Calculated properties

| Compound | Symmetry | System | Functional | Result |
|---|---|---|---|---|
| Mg-Ti-Rh compound MgTi₂Rh | No. 129 | (001) surface plane | learned potential, on a structure that it relaxed and DFT didn't | E_ads(H) from an ML potential on its own relaxed geometry without DFT relaxation -0.07 eV; adsorption energy of CO predicted by a machine-learned interatomic potential on its own optimized structure, with no DFT optimization -1.48 eV; H adsorption energy minus CO adsorption energy from a machine-learned potential (geometry optimised with that potential, not DFT) 1.41 eV |
| La-Cu-Bi compound LaCuBi₂ | No. 129 | (001) surface plane | learned potential, on a structure that it relaxed and DFT didn't | E_ads(H) from an ML potential on its own relaxed geometry without DFT relaxation 0.10 eV; adsorption energy of CH₃ predicted by a machine-learned interatomic potential on its own optimized structure, with no DFT optimization 0.93 eV; H adsorption energy minus CH₃ adsorption energy from a machine-learned potential (geometry optimised with that potential, not DFT) -0.82 eV |
| LaCuAs2 | C2/m | (112) surface | learned potential, on a structure that it relaxed and DFT didn't | E_ads(H) from an ML potential on its own relaxed geometry without DFT relaxation -0.08 eV; adsorption energy of CH₃ predicted by a machine-learned interatomic potential on its own optimized structure, with no DFT optimization 0.50 eV; H adsorption energy minus CH₃ adsorption energy from a machine-learned potential (geometry optimised with that potential, not DFT) -0.58 eV |
| zirconium germanide ZrGe | No. 62 | (210) surface plane | learned potential, on a structure that it relaxed and DFT didn't | E_ads(H) from an ML potential on its own relaxed geometry without DFT relaxation -0.12 eV; E_ads(N) from an ML potential on its own relaxed geometry without DFT relaxation -0.51 eV; E_ads(H) − E_ads(N) from an MLIP (MLIP-relaxed structure, no DFT relaxation) 0.39 eV |
| vanadium nickel antimonide VNiSb | No. 216 | (110) surface plane | learned potential, on a structure that it relaxed and DFT didn't | E_ads(H) from an ML potential on its own relaxed geometry without DFT relaxation -0.71 eV; adsorption energy of OH predicted by a machine-learned interatomic potential on its own optimized structure, with no DFT optimization -1.53 eV; H adsorption energy minus OH adsorption energy from a machine-learned potential (geometry optimised with that potential, not DFT) 0.82 eV |
| NdRh2P2 | P4/nmm | (112) surface | learned potential, on a structure that it relaxed and DFT didn't | E_ads(H) from an ML potential on its own relaxed geometry without DFT relaxation -0.40 eV; adsorption energy of CH₃ predicted by a machine-learned interatomic potential on its own optimized structure, with no DFT optimization 0.40 eV; H adsorption energy minus CH₃ adsorption energy from a machine-learned potential (geometry optimised with that potential, not DFT) -0.79 eV |
| FeB-type LaCu (101) | - | - | learned potential, on a structure that it relaxed and DFT didn't | E_ads(H) from an ML potential on its own relaxed geometry without DFT relaxation -0.69 eV; E_ads(N) from an ML potential on its own relaxed geometry without DFT relaxation -2.21 eV; E_ads(O) from an ML potential on its own relaxed geometry without DFT relaxation -2.76 eV |
| MgPtSi | Pnma | (100) surface | learned potential, on a structure that it relaxed and DFT didn't | E_ads(H) from an ML potential on its own relaxed geometry without DFT relaxation 0.06 eV; adsorption energy of CH₃ predicted by a machine-learned interatomic potential on its own optimized structure, with no DFT optimization 0.36 eV; H adsorption energy minus CH₃ adsorption energy from a machine-learned potential (geometry optimised with that potential, not DFT) -0.30 eV |
| Mg-Ir-Al compound Mg₂Ir₂Al | No. 139 | (001) surface plane | learned potential, on a structure that it relaxed and DFT didn't | E_ads(H) from an ML potential on its own relaxed geometry without DFT relaxation -0.22 eV; adsorption energy of CH₃ predicted by a machine-learned interatomic potential on its own optimized structure, with no DFT optimization 0.99 eV; H adsorption energy minus CH₃ adsorption energy from a machine-learned potential (geometry optimised with that potential, not DFT) -1.21 eV |
| CaCu5-type LaCu₅ (101̄0) | No. 191 | - | learned potential, on a structure that it relaxed and DFT didn't | E_ads(H) from an ML potential on its own relaxed geometry without DFT relaxation -0.68 eV; adsorption energy of CH₃ predicted by a machine-learned interatomic potential on its own optimized structure, with no DFT optimization 0.12 eV; H adsorption energy minus CH₃ adsorption energy from a machine-learned potential (geometry optimised with that potential, not DFT) -0.80 eV |
| ordered PdIn₀.₅Al₀.₅ (100) | No. 4 | - | learned potential, on a structure that it relaxed and DFT didn't | E_ads(H) from an ML potential on its own relaxed geometry without DFT relaxation 0.23 eV; adsorption energy of CO predicted by a machine-learned interatomic potential on its own optimized structure, with no DFT optimization -0.74 eV; H adsorption energy minus CO adsorption energy from a machine-learned potential (geometry optimised with that potential, not DFT) 0.96 eV |
| ScPtIn | P-62m | (11-21) surface | learned potential, on a structure that it relaxed and DFT didn't | E_ads(H) from an ML potential on its own relaxed geometry without DFT relaxation -0.53 eV; adsorption energy of CH₃ predicted by a machine-learned interatomic potential on its own optimized structure, with no DFT optimization 0.32 eV; H adsorption energy minus CH₃ adsorption energy from a machine-learned potential (geometry optimised with that potential, not DFT) -0.84 eV |
| RuAs | Pnma | (011) surface | learned potential, on a structure that it relaxed and DFT didn't | E_ads(H) from an ML potential on its own relaxed geometry without DFT relaxation -0.19 eV; E_ads(O) from an ML potential on its own relaxed geometry without DFT relaxation 1.22 eV; E_ads(H) − E_ads(O) from an MLIP (MLIP-relaxed structure, no DFT relaxation) -1.41 eV |
| TiNbC2 | R-3m | (10-14) surface | learned potential, on a structure that it relaxed and DFT didn't | E_ads(H) from an ML potential on its own relaxed geometry without DFT relaxation 0.02 eV; adsorption energy of OH predicted by a machine-learned interatomic potential on its own optimized structure, with no DFT optimization -0.02 eV; H adsorption energy minus OH adsorption energy from a machine-learned potential (geometry optimised with that potential, not DFT) 0.04 eV |
| ordered Hf₀.₅Zr₀.₅Ge (001) | No. 11 | - | learned potential, on a structure that it relaxed and DFT didn't | E_ads(H) from an ML potential on its own relaxed geometry without DFT relaxation 0.03 eV; E_ads(N) from an ML potential on its own relaxed geometry without DFT relaxation -0.56 eV; E_ads(H) − E_ads(N) from an MLIP (MLIP-relaxed structure, no DFT relaxation) 0.59 eV |
| Co2Ni3Al4 | C2/m | (010) surface | learned potential, on a structure that it relaxed and DFT didn't | E_ads(H) from an ML potential on its own relaxed geometry without DFT relaxation -0.51 eV; adsorption energy of CH₃ predicted by a machine-learned interatomic potential on its own optimized structure, with no DFT optimization 0.60 eV; H adsorption energy minus CH₃ adsorption energy from a machine-learned potential (geometry optimised with that potential, not DFT) -1.11 eV |